* 2H-WSe2 (P6_3/mmc), Cu in an interstitial position (Cu_i): DD-RSH-CAM (remark: a lower state may be missing; a less sure level; may be too deep; less sure for a partly filled d or f shell; this method missed its lab check) trap level Et − Ev (1+/0) 1.30 eV, trap depth Ec − Et (1+/0) 0.21 eV
* β-Si3N4 (P63/m), Ir on Si's site: HSE06 (remark: spin-orbit coupling matters here, and is left out; less sure for a partly filled d or f shell; an unsure finite-size correction; the carriers may be the host's own; a charge may not be stable; the host's gap may be too narrow) trap level Et − Ev (4-/5-) 5.43 eV, trap depth Ec − Et (4-/5-) 0.33 eV
* monoclinic HfO2, O-site N (NO), at the 4e position, surrounded by 3 hafnium and 1 oxygen atoms averaging 2.19 Å away: HSE06 (remark: a charge may not be stable; an unsure finite-size correction; the carriers may be the host's own; the host's gap may be too narrow; not checked against measurements) trap level Et − Ev (5+/4+) 0.27 eV, trap depth Ec − Et (5+/4+) 5.42 eV
* 3R-MoS2 (R3m), Ni in an interstitial position (Ni_i): DD-RSH-CAM (remark: a lower state may be missing; less sure for a partly filled d or f shell; a charge may not be stable; this method missed its lab check) trap level Et − Ev (2+/1+) 0.89 eV, trap depth Ec − Et (2+/1+) 0.49 eV, trap level Et − Ev (1+/0) 1.08 eV, trap depth Ec − Et (1+/0) 0.30 eV